DFT results

With r²SCAN, we obtain for a (100) film of NiS2 (about 9 Å thick, with Se for the outermost S) a work function φ of 4.96 eV.
With DFT-LDA, we obtain for a (100)-oriented surface of orthorhombic TiIr2 (#65) (5.8 Å film) a work function φ of 4.62 eV.
With r²SCAN, we obtain for a (11-20)-oriented surface of rhombohedral Co2Pd3Ni2 (#160) (6.5 Å film) a work function φ of 4.44 eV.
Calculations on a (110)-oriented surface of tetragonal ScPt2In (#123) (12.1 Å film) with DFT-LDA yield a work function φ of 4.29 eV.
With PBEsol+SOC, we obtain for the (110) surface of ZrMoO4 (I41/amd) (3.5 Å film) (remark: doubtful) a work function φ of 3.46 eV.
With r²SCAN, we obtain for the (11-20) surface of PdAg5Sn2 (P3m1) (7.7 Å film) a work function φ of 4.22 eV.
Calculations on a (110)-oriented surface of tetragonal Y5Zn (#123) (10.0 Å film) with vdW-DF-C09 yield a work function φ of 2.27 eV.
Calculations on a (100)-oriented film of ZrTiAg (about 9 Å thick, with Hg for the outermost Ag) with r²SCAN (remark: doubtful) yield a work function φ of 3.65 eV.
With r²SCAN, we obtain for the (100) surface of BaPdSi3 (I4mm) (8.7 Å film) a work function φ of 3.53 eV.
Calculations on a (001)-oriented surface of cubic AgTeF6 (#225) (8.6 Å film) with HSE yield a work function φ of 6.83 eV.
Calculations on a (11-20)-oriented surface of trigonal TiNb3C2P2 (#156) (8.1 Å film) with v2-sregTM yield a work function φ of 4.10 eV.
Calculations on a (001)-oriented surface of orthorhombic BaNiGa2 (#63) (10.6 Å film) with GGA-PBEsol yield a work function φ of 3.51 eV.
Calculations on a (010)-oriented surface of triclinic PdGaF6 (#2) (11.2 Å film) with MS-PBEl yield a work function φ of 8.69 eV.
With HISS+SOC, we obtain for a (110)-oriented surface of tetragonal MgLa2N2 (#139) (10.6 Å film) a work function φ of 2.18 eV.
With r²SCAN, we obtain for a (10-10)-oriented surface of hexagonal TiCu2Al (#194) (7.1 Å film) a work function φ of 4.01 eV.
With HSE, we obtain for a (11-20)-oriented surface of trigonal Ru3CuAl2 (#164) (4.2 Å film) a work function φ of 4.61 eV.
With rMS-RPBEl, we obtain for a (111)-oriented film of Mn3Sb (about 9 Å thick, with Rh for the outermost Mn) a work function φ of 4.36 eV.
With optPBE-vdW, we obtain for the (110) surface of FePd2Cu (P4/mmm) (3.8 Å film) a work function φ of 4.98 eV.
Calculations on a (10-11)-oriented surface of monoclinic MgZr2 (#12) (5.5 Å film) with MGGAC yield a work function φ of 3.53 eV.
Calculations on a (001)-oriented surface of cubic BaNiSn (#198) (13.7 Å film) with MGGAC yield a work function φ of 3.02 eV.
Calculations on a (001)-oriented surface of monoclinic Sr3Cu2Sn4 (#12) (9.1 Å film) with r²SCAN yield a work function φ of 2.78 eV.
Calculations on a (110)-oriented surface of orthorhombic LaZn4 (#63) (5.3 Å film) with HISS yield a work function φ of 3.53 eV.
Calculations on the (101) surface of YMn2Ga4 (I4/mmm) (4.0 Å film) with HSEsol yield a work function φ of 4.62 eV.
Calculations on the (100) surface of Pd8Al2Sb (C2/m) (13.2 Å film) with r²SCAN+SOC yield a work function φ of 4.51 eV.